Computed values

1. CdMn2SiO6 (P-3m1): DFT-PBEsol (remark: not the ground state) largest spin moment on one atom 2.974 μB
2. monoclinic Li2V3O4F4 (Pm, no. 6): DFT-r2SCAN largest spin moment on one atom 1.850 μB
3. monoclinic Co3ZnF8 (P2/m, no. 10), -1.5% uniaxial deformation along [010]: WC largest spin moment on one atom 2.622 μB
4. Na2VTeO6 (R3): PBE+U largest spin moment on one atom 1.000 μB